Computed values

Crystal  System  Functional  Remark  Pt 4f7/2 binding energy (referenced to the Fermi level, calibrated to one measured line) [eV]  ΔBE(Pt 4f7/2) vs. the substrate peak [eV]  Initial-state Pt 4f7/2 chemical shift referenced to the substrate signal [eV]  Final-state component of the Pt 4f7/2 CLS (referenced to the substrate line) [eV]
pristine Pt(111)  surface Pt atom (bonded to 9 Pt, and to F of the adsorbate; 0.1 Å above the adsorbate-free surface's top heavy atom; one of 2 alike) beside reacted XeF2 (split into Xe (on Pt) and 2 × F (on Pt)), coverage 0.94 × 10¹⁴ cm⁻²  r2SCAN ΔSCF on r2SCAN+rVV10 geometries  its lab check passed, but had no case like this; other products may be lower  71.49  0.43  0.34  0.09